r²SCAN predicts that anti-CdCl2-type Y<sub>2</sub>C (biaxial ε<sub>∥</sub> = +0.8%, (0001) plane) has an ε<sub>⊥</sub> (normal to the (0001) plane) of -0.304 %.
r²SCAN predicts that In<sub>2</sub>NP [P3m1, no. 156] (biaxial ε<sub>∥</sub> = +0.75%, (0001) plane) has an ε<sub>⊥</sub> (normal to the (0001) plane) of -0.564 %.
HSE06 gives delafossite LaCuO2 [R-3m] (+1.2% biaxial strain in the (0001) plane) an ε<sub>⊥</sub> (normal to the (0001) plane) of -0.856 %.
r²SCAN gives GeSi<sub>2</sub> [P-3m1, no. 164] (biaxial ε<sub>∥</sub> = +1.5%, (0001) plane) an ε<sub>⊥</sub> (normal to the (0001) plane) of -0.520 %.
r2SCAN+rVV10 predicts that Sn2O3 [R-3] (-1.2% biaxial strain in the (0001) plane) has an ε<sub>⊥</sub> (normal to the (0001) plane) of 1.238 %.
HSE06 gives Al6Si5 [R-3c] (-1.6% biaxial strain in the (0001) plane) an ε<sub>⊥</sub> (normal to the (0001) plane) of 0.844 %.
r²SCAN predicts that MnNi3Ga2 [P-3m1] (+0.75% biaxial strain in the (0001) plane) has an ε<sub>⊥</sub> (normal to the (0001) plane) of -0.423 %.
r²SCAN predicts that ordered PbSe<sub>0.5</sub>Te<sub>0.5</sub> [R-3m, no. 166] (biaxial ε<sub>∥</sub> = -3%, (0001) plane) has an ε<sub>⊥</sub> (normal to the (0001) plane) of 3.123 %.
r²SCAN gives W<sub>2</sub>TiSiC<sub>4</sub> [P3m1, no. 156] (biaxial ε<sub>∥</sub> = +2%, (0001) plane) an ε<sub>⊥</sub> (normal to the (0001) plane) of -1.855 %.
HSE06 predicts that InGa<sub>6</sub>P<sub>7</sub> [R3m, no. 160] (biaxial ε<sub>∥</sub> = +2%, (0001) plane) has an ε<sub>⊥</sub> (normal to the (0001) plane) of -0.866 %.
r²SCAN gives In2GaP3 [P3m1] (-1.5% biaxial strain in the (0001) plane) an ε<sub>⊥</sub> (normal to the (0001) plane) of 0.806 %.
r²SCAN gives B<sub>5</sub>Bi<sub>2</sub>As<sub>2</sub>Sb [R3m, no. 160] (biaxial ε<sub>∥</sub> = +1%, (0001) plane) an ε<sub>⊥</sub> (normal to the (0001) plane) of -0.254 %.
HSE06 predicts that Ba<sub>3</sub>Sb<sub>2</sub>O<sub>8</sub> [R-3m, no. 166] (biaxial ε<sub>∥</sub> = +1.2%, (0001) plane) has an ε<sub>⊥</sub> (normal to the (0001) plane) of -0.756 %.
r²SCAN gives ZnIn<sub>4</sub>N<sub>4</sub>S [R3m, no. 160] (biaxial ε<sub>∥</sub> = -2%, (0001) plane) an ε<sub>⊥</sub> (normal to the (0001) plane) of 1.365 %.
r2SCAN+D3(BJ) predicts that HfSnS<sub>4</sub> [P-3m1, no. 164] (biaxial ε<sub>∥</sub> = +1%, (0001) plane) has an ε<sub>⊥</sub> (normal to the (0001) plane) of -0.572 %.
r²SCAN gives K<sub>2</sub>HfH<sub>6</sub> [P-62m, no. 189] (biaxial ε<sub>∥</sub> = +1%, (0001) plane) an ε<sub>⊥</sub> (normal to the (0001) plane) of -0.178 %.
HSE06 gives NaIrTe<sub>2</sub> [P6<sub>3</sub>/mmc, no. 194] (biaxial ε<sub>∥</sub> = +1.5%, (0001) plane) an ε<sub>⊥</sub> (normal to the (0001) plane) of -1.312 %.
r²SCAN gives Ni<sub>2</sub>Ga<sub>2</sub>Al [P-3m1, no. 164] (biaxial ε<sub>∥</sub> = -0.5%, (0001) plane) an ε<sub>⊥</sub> (normal to the (0001) plane) of 0.198 %.
r2SCAN+D3(BJ) predicts that ZrTi<sub>2</sub>Se<sub>6</sub> [R-3, no. 148] (biaxial ε<sub>∥</sub> = +4.5%, (0001) plane) has an ε<sub>⊥</sub> (normal to the (0001) plane) of -2.509 %.
r²SCAN gives TiTaGaC [P-3m1, no. 164] (biaxial ε<sub>∥</sub> = +3%, (0001) plane) an ε<sub>⊥</sub> (normal to the (0001) plane) of -1.996 %.
r²SCAN predicts that CdHfN<sub>2</sub> [R-3m, no. 166] (biaxial ε<sub>∥</sub> = -1.6%, (0001) plane) has an ε<sub>⊥</sub> (normal to the (0001) plane) of 1.079 %.
HSE06 predicts that MgCd3SSe3 [R3m] (+2% biaxial strain in the (0001) plane) has an ε<sub>⊥</sub> (normal to the (0001) plane) of -1.615 %.
HSE06 predicts that MgHgZn2S4 [R3m] (-1.2% biaxial strain in the (0001) plane) has an ε<sub>⊥</sub> (normal to the (0001) plane) of 0.861 %.
PBEsol gives CaZn<sub>2</sub>P<sub>2</sub> [P-3m1, no. 164] (biaxial ε<sub>∥</sub> = +1.5%, (0001) plane) an ε<sub>⊥</sub> (normal to the (0001) plane) of -0.847 %.